We ran PBEsol on TiNb₂Mo₃ in P4/mmm, tetragonal and found that its single-crystal elastic constant C33 is 323.5 GPa, its single-crystal elastic constant C44 is 32.60 GPa, its Hill-averaged Poisson ratio is 0.388, its longitudinal sound velocity vl (polycrystalline) is 5.591 km s⁻¹, its isotropic aggregate VS is 2.392 km s⁻¹ and its Debye temperature from elastic constants is 319.6 K.

We ran PBEsol on Nb₅W₄ in I4/mmm, tetragonal and found that its single-crystal elastic constant C33 is 388.9 GPa, its single-crystal elastic constant C44 is 63.55 GPa, its Hill-averaged Poisson ratio is 0.352, its longitudinal sound velocity vl (polycrystalline) is 5.050 km s⁻¹, its isotropic aggregate VS is 2.414 km s⁻¹ and its Debye temperature from elastic constants is 316.9 K.

When SrTl₂O₂ in R3̄m, rhombohedral is calculated with rVV10, the single-crystal elastic constant C33 is 44.99 GPa, the single-crystal elastic constant C44 is 16.86 GPa and the Hill-averaged Poisson ratio is 0.286.

When CoRh₃Te₄Br₄ in R3m, rhombohedral is calculated with rVV10, the single-crystal elastic constant C33 is 39.23 GPa, the single-crystal elastic constant C44 is 7.86 GPa, the highest phonon frequency at q = 0 for the cell used in the calculation is 239.5 1/cm, the ΔH_mix relative to CoTeBr (R3m) and RhTeBr (R3m) is 4.332 meV atom⁻¹ and the Hill-averaged Poisson ratio is 0.309.

We ran PBEsol on Zr₂Ni₄ZnAl in P3̄m1, trigonal and found that its single-crystal elastic constant C33 is 248.6 GPa, its single-crystal elastic constant C44 is 56.36 GPa, its Hill-averaged Poisson ratio is 0.335, its longitudinal sound velocity vl (polycrystalline) is 5.685 km s⁻¹, its isotropic aggregate VS is 2.830 km s⁻¹ and its Debye temperature from elastic constants is 390.9 K.

When BaMgZn2 in R-3m is calculated with HSE06, the single-crystal elastic constant C33 is 49.04 GPa, the single-crystal elastic constant C44 is 3.08 GPa and the Hill-averaged Poisson ratio is 0.344.

We ran r2SCAN on Mg5CdSSe5 in P31m and found that its single-crystal elastic constant C33 is 81.64 GPa, its single-crystal elastic constant C44 is 15.88 GPa, its ΔH_mix relative to Cd₆SSe₅ (P31m) and Mg₆SSe₅ (P31m) is 3.321 meV atom⁻¹, its Hill-averaged Poisson ratio is 0.348, its longitudinal sound velocity vl (polycrystalline) is 4.630 km s⁻¹ and its isotropic aggregate VS is 2.234 km s⁻¹.

When Cs₂MgBr₂Cl₂ in I4/mmm, tetragonal is calculated with LDA, the single-crystal elastic constant C33 is 46.64 GPa, the single-crystal elastic constant C44 is 3.14 GPa, the highest phonon frequency at q = 0 for the cell used in the calculation is 245.7 1/cm, the Hill-averaged Poisson ratio is 0.341, the longitudinal sound velocity vl (polycrystalline) is 3.055 km s⁻¹ and the isotropic aggregate VS is 1.500 km s⁻¹.

We ran PBEsol on Nb₄ZnSnC₂ in P6̄m2, hexagonal and found that its single-crystal elastic constant C33 is 263.7 GPa, its single-crystal elastic constant C44 is 104.6 GPa, its Hill-averaged Poisson ratio is 0.262, its longitudinal sound velocity vl (polycrystalline) is 6.147 km s⁻¹, its isotropic aggregate VS is 3.491 km s⁻¹ and its Debye temperature from elastic constants is 469.8 K.

When Sc₃PdGa₂ in P4/mmm, tetragonal is calculated with r2SCAN, the single-crystal elastic constant C33 is 121.3 GPa, the single-crystal elastic constant C44 is 61.26 GPa, the Hill-averaged Poisson ratio is 0.308, the longitudinal sound velocity vl (polycrystalline) is 5.124 km s⁻¹, the isotropic aggregate VS is 2.701 km s⁻¹ and the Debye temperature from elastic constants is 340.5 K.

When RbLiSnF6 in P312 is calculated with PBEsol, the single-crystal elastic constant C33 is 36.50 GPa, the single-crystal elastic constant C44 is 12.68 GPa, the Hill-averaged Poisson ratio is 0.300, the longitudinal sound velocity vl (polycrystalline) is 3.401 km s⁻¹, the isotropic aggregate VS is 1.819 km s⁻¹ and the Debye temperature from elastic constants is 235.5 K.

We ran PBEsol on ScRh₂Sn in P4/mmm, tetragonal and found that its single-crystal elastic constant C33 is 224.7 GPa, its single-crystal elastic constant C44 is 67.02 GPa, its Hill-averaged Poisson ratio is 0.339, its longitudinal sound velocity vl (polycrystalline) is 5.183 km s⁻¹, its isotropic aggregate VS is 2.561 km s⁻¹ and its Debye temperature from elastic constants is 338.4 K.

We ran PBEsol+D3(BJ) on CsRbHCl in R3m, rhombohedral and found that its single-crystal elastic constant C33 is 23.48 GPa, its single-crystal elastic constant C44 is 13.53 GPa, its Hill-averaged Poisson ratio is 0.260, its longitudinal sound velocity vl (polycrystalline) is 2.741 km s⁻¹, its isotropic aggregate VS is 1.561 km s⁻¹ and its Debye temperature from elastic constants is 163.6 K.

We ran PBEsol on Zr₃Sb₄ in I4/mmm, tetragonal and found that its single-crystal elastic constant C33 is 143.9 GPa, its single-crystal elastic constant C44 is 55.43 GPa and its Hill-averaged Poisson ratio is 0.226.

We ran PBEsol on Ca₂AgCu₃P₄ in P4̄m2, tetragonal and found that its single-crystal elastic constant C33 is 158.2 GPa, its single-crystal elastic constant C44 is 47.93 GPa and its Hill-averaged Poisson ratio is 0.339.

When Ta₃WMn₂ in P4/mmm, tetragonal is calculated with PBEsol, the single-crystal elastic constant C33 is 448.2 GPa, the single-crystal elastic constant C44 is 80.23 GPa, the Hill-averaged Poisson ratio is 0.333, the longitudinal sound velocity vl (polycrystalline) is 4.978 km s⁻¹, the isotropic aggregate VS is 2.493 km s⁻¹ and the Debye temperature from elastic constants is 338.7 K.